| crystal | symmetry | system | theory | remark | result |
|---|---|---|---|---|---|
| Nb4B2SnSb | P-6m2 | - | TM | - | density of states within about 0.2 eV of the Fermi level 0.327 states/eV per atom |
| tetragonal BaCaAgAu2 | I-4m2, No. 119 | - | r2SCAN-L | - | density of states within about 0.2 eV of the Fermi level 0.466 states/eV per atom |
| InNi2Sn | P4/mmm | on the lattice of PdNi2Sn | AM05 | - | density of states within about 0.2 eV of the Fermi level 0.460 states/eV per atom; mean Fermi velocity 5.806 10⁵ m/s; largest spin moment on one atom 0.000 μB |
| trigonal SrLa | P-3m1, No. 164 | - | DFT (r2SCAN) | - | density of states within about 0.2 eV of the Fermi level 1.329 states/eV per atom; Drude plasma energy (mean over directions) 2.039 eV; Drude plasma energy (in the basal plane) 1.967 eV; Drude plasma energy (along c) 2.178 eV; resistivity times mean free path, ρλ (mean over directions) 37.07 10⁻¹⁶ Ω m²; resistivity times mean free path, ρλ (in the basal plane) 35.81 10⁻¹⁶ Ω m² |
| MgHfCuZn | F-43m | - | N12-SX | - | density of states within about 0.2 eV of the Fermi level 0.303 states/eV per atom; mean Fermi velocity 8.410 10⁵ m/s |
| trigonal TaNb3Ti2C3 | P3m1, No. 156 | - | rVV10 | - | density of states within about 0.2 eV of the Fermi level 0.818 states/eV per atom |
| cubic Si4C3Ge | P-43m, No. 215 | +3% biaxial strain in the (001) plane, other dimensions held | DFT (LDA) | doubtful: the k-mesh, or the interpolation on it, may be too coarse | density of states within about 0.2 eV of the Fermi level 0.129 states/eV per atom |
| tetragonal In3N2As | I-4m2, No. 119 | - | DFT (LDA) | - | density of states within about 0.2 eV of the Fermi level 0.176 states/eV per atom |
| trigonal Zr2TaVN4 | P3m1, No. 156 | - | MS-B86bl | doubtful: the average over energy may be far from the value at the Fermi level itself, and can even change the other way | density of states within about 0.2 eV of the Fermi level 0.404 states/eV per atom |
| tetragonal TaIrAl | I4mm, No. 107 | - | DFT (PBEsol) | - | density of states within about 0.2 eV of the Fermi level 0.601 states/eV per atom; mean Fermi velocity 4.149 10⁵ m/s; shear modulus (Hill average) 116.6 GPa; Young's modulus (Hill average) 298.0 GPa; elastic constant C11 419.4 GPa; elastic constant C12 103.9 GPa |
| trigonal Hg2Ga2S3Te | P3m1, No. 156 | at 1 GPa | MGGAC | - | density of states within about 0.2 eV of the Fermi level 0.523 states/eV per atom |
| orthorhombic Zr3WSi2 | Fmm2, No. 42 | - | r2SCAN+SOC | - | density of states within about 0.2 eV of the Fermi level 0.570 states/eV per atom |
| tetragonal Ni2Al | I4/mmm, No. 139 | - | DFT (r2SCAN) | - | density of states within about 0.2 eV of the Fermi level 0.624 states/eV per atom; mean Fermi velocity 3.877 10⁵ m/s; Drude plasma energy (mean over directions) 5.860 eV; Drude plasma energy (in the basal plane) 5.742 eV; Drude plasma energy (along c) 6.089 eV; resistivity times mean free path, ρλ (mean over directions) 7.019 10⁻¹⁶ Ω m² |
| tetragonal ZrPd2Cu | I4/mmm, No. 139 | on the lattice of ZrPd2Au | r2SCAN+SOC | - | density of states within about 0.2 eV of the Fermi level 0.410 states/eV per atom; mean Fermi velocity 5.071 10⁵ m/s |
| hexagonal CsBC | P63/mmc, No. 194 | - | DFT (PBEsol) | - | density of states within about 0.2 eV of the Fermi level 0.102 states/eV per atom; shear modulus (Hill average) 84.68 GPa; Young's modulus (Hill average) 203.4 GPa; elastic constant C11 344.8 GPa; elastic constant C12 98.03 GPa; elastic constant C13 -0.85 GPa |
| AuGeTe4 | C2/m | +1.2% biaxial strain in the (010) plane | BEEF-vdW | - | density of states within about 0.2 eV of the Fermi level 0.532 states/eV per atom; energy relative to the unstrained cell 0.932 meV/atom; mean in-plane stress, positive in tension 0.376 GPa |
| ZrVGa | P4/nmm | on the lattice of ZrVSi | optB86b-vdW | - | density of states within about 0.2 eV of the Fermi level 0.948 states/eV per atom |
| Sn3InO | Pm-3m | - | DFT (LDA) | - | density of states within about 0.2 eV of the Fermi level 0.395 states/eV per atom |
| trigonal Sr2Ni3 | P-3m1, No. 164 | - | WC | - | density of states within about 0.2 eV of the Fermi level 0.878 states/eV per atom |
| tetragonal CaAgZnSi2 | I-4m2, No. 119 | +3% biaxial strain in the (001) plane, other dimensions held | DFT (r2SCAN) | - | density of states within about 0.2 eV of the Fermi level 0.204 states/eV per atom; energy relative to the unstrained cell 17.62 meV/atom; mean in-plane stress, positive in tension 4.758 GPa |
| Nb6PtAl | Pm-3 | - | HSE12s | - | density of states within about 0.2 eV of the Fermi level 1.188 states/eV per atom |
| rhombohedral WRu3Si4 | R3, No. 146 | on the lattice of WRu3Ge4 | DFT (r2SCAN) | - | density of states within about 0.2 eV of the Fermi level 0.605 states/eV per atom |
| Ta2W3Ru2 | R-3m | - | DFT (PBEsol) | - | density of states within about 0.2 eV of the Fermi level 0.842 states/eV per atom; shear modulus (Hill average) 103.6 GPa; Young's modulus (Hill average) 277.6 GPa; elastic constant C11 436.7 GPa; elastic constant C12 237.8 GPa; elastic constant C13 191.6 GPa |
| NbZnI4 | C2/m | on the lattice of NbCdI4 | r2SCAN+D3(BJ) | - | density of states within about 0.2 eV of the Fermi level 0.753 states/eV per atom |